[r²SCAN+rVV10, with independent particles] molybdenite (molybdenum(IV) sulfide) in P63/mmc, gap: own, wavelength: 365, period: 100, width: 30, height: 150: n (film, λ = 365 nm) = 2.96, film extinction coefficient at 365 nm = 2.16
[DFT (r2SCAN)] rhombohedral ZrWRe2N6 in R3: magnetic moment = 0.0 Bohr magnetons per atom
[DFT (r2SCAN)] Ba2PbTiO6 in Pmc21: magnetic moment = 0.0 Bohr magnetons per atom
[DFT (r2SCAN)] orthorhombic CoAl5Te3O18(010) in Cmm2, no spin: ionization potential = 7.2 eV
[DFT (r2SCAN)] orthorhombic Tc3O8 in Pmma: ΔH_f = -1.5 eV atom⁻¹
[r²SCAN+rVV10] tetragonal Na4Ag2PbBr4Cl4 in I4/mmm: cell volume per atom = 25 A^3/atom
[DFT (r2SCAN)] cubic K12WO6 in Im-3m: cell volume per atom = 44 A^3/atom
[DFT-PBEsol] orthorhombic VW(111) in Cmmm: γ_surf = 3.5 J/m2
[DFT (r2SCAN)] orthorhombic Nd3WCr2B12(110) in Cmmm: γ_surf = 2.5 J/m2
[DFT (r2SCAN)] monoclinic LiMg3B8C8 in P2: cell volume per atom = 9 A^3/atom
[DFT (r2SCAN)] hexagonal ScSiB in P-6m2, spin-orbit: if heavy: ρ_ph(300 K) along the best-conducting direction (r2SCAN, SOC-corrected where applicable) = 18.60 μΩ cm, ratio of worst-direction to best-direction resistivity in r2SCAN, after any SOC correction = 1.30, electron-phonon resistivity at 77 K in the Ziman approximation = 1.30 μΩ cm, relative increase in electron-phonon resistivity with temperature at room temperature in r²SCAN (spin-orbit correction included, if any) = 0.447 % per K, r2SCAN Drude scattering time τ of electrons at room temperature, including any SOC correction = 27.7 fs, bare plasma frequency from the r2SCAN functional, after any correction for spin-orbit effects = 2.96 eV
[hybrid DFT (HSE06)] monoclinic NaSbSe2 in C2/c, carriers: both: minimum eigenvalue of the electron effective mass tensor at the HSE06 level = 0.20 m_0, assured electron DOS mass m_de calculated with the HSE06 hybrid functional = 1.27 m_0, n-type Fermi surface complexity factor N_v*K* from HSE06 = 8.5, assured electron complexity factor (HSE06) = 8.5, smallest HSE06 direct gap between the first and second conduction bands near the band edge = 0.00 eV, smallest vertical energy difference, up to 5 eV, between the electron band and the next band near the conduction band edge in HSE06 = 0.00 eV
[DFT (r2SCAN)] PbO in P4/nmm: ρ = 8.74 g/cm3, energy above the lowest-energy combination of other phases = -196 meV per atom, cohesive energy = 4.08 eV atom⁻¹ [lab value: density 9.13 g/cm³ (α), cohesive energy 3.4214 eV per atom (red, 0 K)]
[DFT (r2SCAN)] cubic ZnV4Se8 in F-43m: magnetic moment = 0.5 Bohr magnetons per atom
[r²SCAN+U] rhombohedral CrMoO3 in R-3: ρ = 6.02 g/cm3, energy above the lowest-energy combination of other phases = 2 meV per atom
[DFT (r2SCAN)] tetragonal CuAlGeSiAs4 in I-4: ΔH_f = -0.2 eV atom⁻¹
[HSE06, on the structure from r²SCAN+U, of the electrons alone, at long wavelengths] orthorhombic nickel(II) niobate in Pbcn: double refraction = 0.114, refr. index = 2.228
[DFT (r2SCAN)] tetragonal ZnTi4N5 in I4/m: magnetic moment = 0.0 Bohr magnetons per atom
[DFT (r2SCAN)] SiO2 in C2/c: ρ = 2.94 g/cm3, energy above the lowest-energy combination of other phases = 29 meV per atom, cohesive energy = 6.44 eV atom⁻¹ [lab value: SiO2 (amorphous, fused quartz glass): density 2.2 g/cm³ (293 K); SiO2 (phase not stated): cohesive energy 445.8 kcal/mol (atomization energy per formula unit)]
[hybrid DFT (HSE06)] monoclinic Cs2BeGeTe4 in C2/c: computed bandgap = 1.0 eV
[DFT-PBEsol] hexagonal V2CTe in P63/mmc: modulus of elasticity in shear = 67 GPa, elastic modulus (E) = 176 GPa
[DFT (r2SCAN)] orthorhombic KSiAsTe in Pca21: bulk modulus B = 25 GPa
[HSE06 with spin-orbit coupling] tetragonal LiCuIn2Te4 in I-4: computed bandgap = 1.3 eV
[DFT (r2SCAN)] triclinic ordered Ba0.5Ca0.5O2 in P-1: high-frequency relative permittivity = 3.33, frequency of the lowest Γ-point optical mode = 97 1/cm, highest optical phonon frequency for q → 0 including the nonanalytic term = 930 1/cm